{"formula": "bare Ir(111)", "case": "surface Ir atom (bonded to 9 Ir, and to Cl and W of the adsorbate; 0.1 Å above the adsorbate-free surface's top heavy atom; one of 2 alike) beside intact adsorbed WCl5, coverage 0.98 per nm²", "xc": "r²SCAN on r²SCAN+rVV10 geometries", "ground-state QTAIM charge of Ir [e]": -0.01, "Bader charge on Ir in the core-hole state, including the charge of the hole [e]": -0.16}
{"formula": "extra Ir atom in PSG with P:Si = 1:8", "case": "total charge 0, sample mean over the set of cells", "xc": "r2SCAN meta-GGA", "remark": "the glass is a bond-switching model", "Bader charge on the iridium (Ir) atom at the migration transition state [e]": 0.06, "total magnetization at the diffusion saddle point [μ_B]": 1, "distance between Ir and the closest neighboring atom in the activated state of migration [Å]": 2.04, "glass strain energy at the top of the migration barrier [eV]": 1.51}
{"formula": "HfN", "sg": "Fm-3m", "case": "Ir migration by the vacancy mechanism, on N's site, paired with a vacancy of N", "xc": "r2SCAN meta-GGA", "QTAIM (Bader) net atomic charge of Ir at the saddle point [e]": -2.25, "μ(Ir) at the transition state [μ_B]": 0, "saddle-point relaxation volume [Å³]": 25.0, "shortest Ir–Hf separation in the transition-state geometry [Å]": 2.43}
{"formula": "Ti2AlC (titanium aluminum carbide)", "sg": "P63/mmc", "case": "Ir replacing C (Ir_C)", "xc": "r2SCAN meta-GGA", "QTAIM atomic charge q(Ir) [e]": -2.82, "local magnetic moment on Ir [μ_B]": 0, "defect relaxation volume [Å³]": 20.5, "shortest Ir-Ti interatomic distance [Å]": 2.26, "shortest Ir-Al interatomic distance [Å]": 2.74}
{"formula": "TiN", "sg": "Fm-3m", "case": "interstitial Ir", "xc": "r2SCAN meta-GGA", "QTAIM atomic charge q(Ir) [e]": 0.00, "local magnetic moment on Ir [μ_B]": 0, "defect relaxation volume [Å³]": 26.6, "shortest Ir-N interatomic distance [Å]": 1.95, "shortest Ir-Ti interatomic distance [Å]": 2.14}
{"formula": "an extra Ir atom in amorphous TiSi2O6", "case": "charge 0, mean over cells", "xc": "r2SCAN meta-GGA", "remark": "a learned potential made the glass", "Bader charge on the iridium (Ir) atom at the migration transition state [e]": 0.35, "total magnetization at the diffusion saddle point [μ_B]": 1, "distance between Ir and the closest neighboring atom in the activated state of migration [Å]": 2.14, "glass strain energy at the top of the migration barrier [eV]": 1.29}
{"formula": "titanium disilicide (TiSi2)", "sg": "Cmcm", "case": "Ir replacing Ti (Ir_Ti)", "xc": "r2SCAN meta-GGA", "QTAIM atomic charge q(Ir) [e]": -1.88, "local magnetic moment on Ir [μ_B]": 0, "defect relaxation volume [Å³]": 3.5, "shortest Ir-Si interatomic distance [Å]": 2.39}
{"formula": "zirconium mononitride (ZrN)", "sg": "Fm-3m", "case": "Ir replacing Zr (Ir_Zr)", "xc": "r2SCAN meta-GGA", "QTAIM atomic charge q(Ir) [e]": -0.19, "local magnetic moment on Ir [μ_B]": 0, "defect relaxation volume [Å³]": 4.6, "shortest Ir-N interatomic distance [Å]": 2.03, "shortest Ir-Zr interatomic distance [Å]": 2.54}